Computed values

| Formula | Symmetry | Case | Functional | Result |
|---|---|---|---|---|
| LaAg8Sn4 | I4/mcm | - | r2SCAN | modulus of elasticity in shear 25 GPa; Young's modulus 67 GPa |
| PbLaY₃Ge₃O₁₃ | P6₃ | (11-20) facet | r2SCAN | surface energy γ 1.2 J m-2 |
| OsTe3 | Pnnm | - | r²SCAN+rVV10 | atomic volume 26 Å³ per atom |
| Lu₃YC₃ | R3c | temperature: 600, bands: hse06, carriers: holes, doping: 19 | r²SCAN's bands fitted to HSE06's (with spin-orbit coupling) | band gap used in the calculation (HSE06 with spin-orbit coupling) 1.16 eV |